DFT results

compound; functional; remark; result
amorphous Fe₇₁Nb₁₂P₁₇ alloy (at.%); r2SCAN meta-GGA; a learned potential made the glass; "harmonic heat capacity (500 K) 0.427 J/(g K); harmonic heat capacity (600 K) 0.432 J/(g K)"
a-(TiO₂)₀.₆₄₆(HfO₂)₀.₃₁₂(Ta₂O₅)₀.₀₄₂; r2SCAN+rVV10; "a learned potential made the glass; this method failed its lab check; its conductivities tend to be low"; Allen-Feldman thermal conductivity (600 K) 1.13 W/(m K)